{"formula": "Y3GeTe2", "sg": "Immm, no. 71", "xc": "r²SCAN+rVV10", "density [g/cm^3]": 5.88, "decomposition energy (negative if stable) [meV/atom]": 15, "cohesive energy [eV/atom]": 5.19, "density of states at the Fermi level [per eV per atom]": 0.32}
{"formula": "ScZr5N6", "sg": "C2/m, no. 12", "xc": "r2SCAN", "density [g/cm^3]": 6.79, "decomposition energy (negative if stable) [meV/atom]": 7, "cohesive energy [eV/atom]": 7.10, "density of states at the Fermi level [per eV per atom]": 0.28}
{"formula": "Pd12Cu6Al", "sg": "R-3", "xc": "r2SCAN", "density [g/cm^3]": 10.64, "decomposition energy (negative if stable) [meV/atom]": 33, "cohesive energy [eV/atom]": 4.20, "density of states at the Fermi level [per eV per atom]": 0.63}
{"formula": "CsCuZnTe2", "sg": "I-4m2, no. 119", "xc": "r2SCAN", "density [g/cm^3]": 5.71, "cohesive energy [eV/atom]": 2.79}
{"formula": "Pd5AlTe", "sg": "P4/mmm, no. 123", "xc": "r2SCAN", "cell volume per atom [Å³/atom]": 17}
{"formula": "Ti3CN2", "sg": "I4/mmm, no. 139", "xc": "r2SCAN", "cell volume per atom [Å³/atom]": 10}
{"formula": "Rb2BeSiTe2Se2", "sg": "Cc, no. 9", "xc": "r²SCAN+rVV10", "shear modulus [GPa]": 11, "Young's modulus (Y) [GPa]": 29}
{"formula": "Zr5Al6C9", "sg": "R-3m, no. 166", "xc": "r2SCAN", "cell volume per atom [Å³/atom]": 12}
{"formula": "In27As26I", "sg": "F-43m, no. 216", "xc": "PBEsol", "density [g/cm^3]": 5.51, "decomposition energy (negative if stable) [meV/atom]": 36, "density of states at the Fermi level [per eV per atom]": 0.17}
{"formula": "Na4TiTeSe3", "sg": "P21, no. 4", "xc": "the study of doping limits (r²SCAN+rVV10, against HSE06's band edges)", "n-type doping limit below the conduction band minimum [eV]": 0.71}
{"formula": "Cu9O10", "sg": "C2/m, no. 12", "xc": "r²SCAN+U+rVV10", "ΔE_f [eV/atom]": -0.7}
{"formula": "RaTaO3", "sg": "Pm-3m", "case": "(211) surface", "xc": "r²SCAN+rVV10", "E_vac − E_F [eV]": 2.7}
{"formula": "Cu2Cr3IrSe8", "sg": "P4332, no. 212", "xc": "r2SCAN", "density [g/cm^3]": 6.61, "decomposition energy (negative if stable) [meV/atom]": 5, "cohesive energy [eV/atom]": 3.88, "density of states at the Fermi level [per eV per atom]": 0.38}
{"formula": "HgZn2GaAsSe3", "sg": "Pmm2, no. 25", "xc": "r²SCAN+rVV10", "shear modulus [GPa]": 27, "Young's modulus (Y) [GPa]": 72}
{"formula": "calcite-type SrCO3", "sg": "R-3c", "xc": "r2SCAN", "computed minimum direct energy gap [eV]": 5.47}
{"formula": "Sr7La5Os4O24", "sg": "P1, no. 1", "xc": "r2SCAN", "site magnetic moment (max.) [μ_B]": 1.30, "net magnetization [T]": 0.00, "abs((N_↑ − N_↓)/(N_↑ + N_↓)) at E_F [%]": 5, "E(lowest non-FM order) − E(FM) [meV per magnetic atom]": -10}
{"formula": "Ti17Ru31Ge16", "sg": "I-43m, no. 217", "xc": "r2SCAN", "net magnetization [μB per atom]": 0.0}
{"formula": "LiThCu4(10-13) surface", "sg": "P63mc, no. 186", "xc": "r2SCAN", "specific surface energy [J m-2]": 1.4}
{"formula": "NH4Rb4Mn2Cl9", "sg": "I-4m2, no. 119", "xc": "r²SCAN+rVV10", "electron band mass [m_0]": 12.29}
{"formula": "GeMoS2Cl4", "sg": "P312, no. 149", "xc": "HSE06", "computed electronic band gap [eV]": 2.2}
{"formula": "RaHgTe2(100) surface", "sg": "I4/mcm, no. 140", "xc": "r²SCAN+rVV10", "specific surface energy [J m-2]": 0.4}
{"formula": "TiWC2", "sg": "P4/mmm, no. 123", "xc": "r2SCAN", "density [g/cm^3]": 10.45, "decomposition energy (negative if stable) [meV/atom]": 127, "cohesive energy [eV/atom]": 7.45, "density of states at the Fermi level [per eV per atom]": 0.36}
{"formula": "Rb4Ba4TiNb2WO15(O2)", "sg": "P1, no. 1", "xc": "r2SCAN", "ΔE_f [eV/atom]": -2.7}
{"formula": "YNi4Ge", "sg": "Cccm, no. 66", "xc": "r2SCAN", "net magnetization [μB per atom]": 0.0}